crystal; case; theory; B-N Wiberg bond order (bond to the leaving group); charge of the central B in Knizia's intrinsic atomic orbital scheme [e]; leaving N atom charge (IAO) [e]; Wiberg bond index (WBI) for the new B-O bond
first intermediate in the aqueous cleavage of the B-N bond of B(NH2)2-NHB(NH2)2 (a cluster model of boron nitride) by water; "3 further explicit waters, in pure water, associative path; at this point: adduct"; ωB97M-V/SMD//B3LYP-D4; 0.85; 0.78; -0.87; 0.81